First-principles data

According to r²SCAN, zinc impurity atoms dissolved in Os in P63/mmc, No. 194 (remark: this method missed its lab check on differences between solutes) has an equilibrium activation energy of diffusion by vacancies, from its most stable site of 5.85 eV.